Computed values

[r2SCAN] MgPtAl (space group F-43m): hyperbolic window width ΔE = 0.00 eV, CIELAB chroma = 8, CIELAB lightness = 90, a* = 3, CIELAB b* = 7, smallest principal value of ħω_p = 7.36 eV
[r2SCAN+rVV10] Ba2NCl (space group R-3m): atomic volume = 27.3 Å3/atom
[r2SCAN, for the best-conducting or the mean polarisation] Hf2TiSb (space group I-4), wavelength: 633, thickness: 10 (remark: above a zero of ε1 at 0.42 eV that is too damped to count): lowest plasmon energy for the electric field along the most conductive direction or averaged over directions = 17.94 eV
[r2SCAN] RaNbO3 (space group R-3m): ΔH_f = -2.98 eV atom⁻¹
[r2SCAN] Li8Pb5 (space group I4/mmm): total magnetic moment per atom = 0.00 μB per atom
[r2SCAN, of the electrons alone, at long wavelengths] RbVTeO6 (space group P2_1): refractive index n = 2.116, n_max − n_min = 0.129
[r2SCAN] CdZn(SeCN)4 (space group P2_1): ΔH_f = 0.16 eV atom⁻¹
[PBEsol] WMoB2 (space group Amm2): ω_ln = 26.8 meV, intrinsic London penetration depth = 36 nm, superconducting coherence length in the clean limit = 123 nm, superconducting gap variation over the Fermi surface = 52 %, λ × mean-squared phonon energy = 841 meV²
[PBEsol] RhZn2 (space group Cmcm): density ρ = 9.75 g/cm3, density of states at the Fermi level = 0.22 per eV per atom
[r2SCAN+rVV10] In3Pb (space group Pm-3m): total magnetic moment per atom = 0.00 μB per atom
[r2SCAN] Li2VO3 (space group C2/m): density ρ = 3.68 g/cm3, energy relative to competing phases = 45 meV per atom, E_coh per atom = 5.24 eV atom⁻¹
[r2SCAN] LiMg2Au (space group P6_3/mmc): density ρ = 5.52 g/cm3, energy relative to competing phases = 95 meV per atom, E_coh per atom = 2.50 eV atom⁻¹, density of states at the Fermi level = 0.49 per eV per atom
[r2SCAN] K2Nb2O5 (space group P4/mmm): density ρ = 4.49 g/cm3, energy relative to competing phases = 109 meV per atom, E_coh per atom = 5.67 eV atom⁻¹, density of states at the Fermi level = 0.28 per eV per atom
[r2SCAN+rVV10] GaBF4 (space group Pbcn): ΔH_f = -2.63 eV atom⁻¹
[HSE06] KTaB2O6 (space group Pmn21): computed bandgap energy = 5.29 eV
[r2SCAN, from the Fermi surface] RaPd2Bi2 (space group P4/nmm): direction-averaged plasma frequency = 3.91 eV